monoclinic HfO2, Ta_Hf-S_O pair
functional: DFT-HSE06
remark: a level of S_O–Ta_Hf may be missing
binding energy (positive if they attract) (Fermi level at mid-gap): 0.13 eV
binding energy (positive if they attract) (between neutral defects): 0.38 eV

baddeleyite (O2Zr), Si_Zr-Mg_Zr pair
functional: PBE0
remark: some electrons of Mg_Zr–Si_Zr(-3) may be the host's own
binding energy (positive if they attract) (Mg_Zr(-2) + Si_Zr(-1) → Mg_Zr–Si_Zr(-3)): 0.26 eV